Simulation summary

CoCuS₄ (P2₁/c, no. 14); DFT-r2SCAN; magnetization: 0.054 T; P(E_F): 57 %
C₁₅H₂₂O₃ (P1, no. 1); r2SCAN+rVV10; m_e* at 7° from a: 1.0 mₑ; m_e* (14° from [001]): 4.8 mₑ; m_e* at 13° from the (010) plane normal: 16 mₑ
C₈H₁₆Br₂CuN₈O₂ (P2₁/c, no. 14); r2SCAN+rVV10; E_above_hull: 323 meV per atom; cohesion energy: 4.18 eV atom⁻¹; density ρ: 2.09 g/cc
PaNp2S3 (C2/m); DFT-r2SCAN; magnetic moment: 0.59 μB per atom
Zr3Pd3Al2 (P63/mcm); DFT-r2SCAN; formation enthalpy: -0.74 eV atom⁻¹
SnPd₉Sb₂ (P4/mmm, no. 123); DFT-r2SCAN; interband contribution to ε_2 at 3 eV: 11; interband contribution to ε_2 at 5 eV: 6.8
Pu₂Tl₂Cl₇ (Cmmm, no. 65); r2SCAN+rVV10; N(E_F) including spin-orbit coupling: 0.80 per eV per atom
Ca₃B₄H₁₂O₃ (Cmc2₁, no. 36); DFT-r2SCAN; bulk modulus B_0: 50 GPa
Ir₂La₄Se (R3̄m, no. 166); r2SCAN+rVV10; cell volume per atom: 29.9 Å3/atom
Co₃Y₂Ge (P6₃/mmc, no. 194); DFT-r2SCAN; Fermi-level DOS projected onto Y 4d orbitals (per eV per Y atom): 0.46; Fermi-level DOS projected onto Co 3d orbitals (per eV per Co atom): 0.44; Fermi-level DOS projected onto Ge 4s orbitals (per eV per Ge atom): 0.021; Fermi-level DOS projected onto Ge 4p orbitals (per eV per Ge atom): 0.20
BeVF4 (Cmcm); r2SCAN+U; VB1–VB2 splitting in the spin channel of the VBM: 0.00 eV
CuFr₅O₂Te (P4/mmm, no. 123); r2SCAN+rVV10; number of electrons in occupied 5p states per Te atom: 5.3; occupied Te 5p band centre relative to the VBM: -1.71 eV
Mg4IrAg3 (P4/mmm); DFT-r2SCAN; N(E_F) including spin-orbit coupling: 0.26 per eV per atom
InTiHfC (P6̄m2, no. 187); DFT-r2SCAN; electronic DOS at the Fermi energy: 0.26 per eV per atom
ClF₈As (C2/c, no. 15); r2SCAN+rVV10; V_zz(As): 8.28 ×10²¹ V/m²; arsenic electric field gradient (EFG) asymmetry parameter: 0.25; As NQCC (absolute value): 62.3 MHz; highest As NQR frequency: 31.5 MHz; V_zz(Cl): -76.1 ×10²¹ V/m²; chlorine electric field gradient (EFG) asymmetry parameter: 0.24
FeMnGe (P6̄2m, no. 189); DFT-r2SCAN; formation enthalpy: -0.13 eV atom⁻¹